| formula | space group | theory | result | expt. |
|---|---|---|---|---|
| Y3CBi | #63 | r2SCAN meta-GGA | density 6.65 g/cm³; energy above competing phases -13 meV/atom; cohesive energy 5.17 eV/atom; states at Fermi level 0.67 per eV per atom | - |
| Gd2HgS4 | #227 | r2SCAN meta-GGA | density 5.82 g/cm³; energy above competing phases 37 meV/atom; cohesive energy 4.61 eV/atom | - |
| CaB2O4-I | - | r²SCAN+rVV10 | density 2.76 g/cm³; energy above competing phases 26 meV/atom; cohesive energy 6.69 eV/atom | density = 2.702 g/cm³ (I) |
| CdGe2O5 | #2 | r²SCAN+rVV10 | density 6.32 g/cm³; energy above competing phases 9 meV/atom; cohesive energy 4.73 eV/atom | - |